First-principles data

* B1 YN, Zr_Y defect: r2SCAN with HSE06 band edges (remark: further charges may be stable; Its formation energy is below zero at every Fermi level, so either the crystal takes up this defect in bulk, or a competing phase that would limit it isn't listed) E(+/0) - E_VBM 1.10 eV, E_CBM - E(+/0) 0.00 eV
* Sr2NF (Fd-3m), H_i defect: DD-RSH-CAM E(+/-) - E_VBM 2.04 eV, E_CBM - E(+/-) 1.26 eV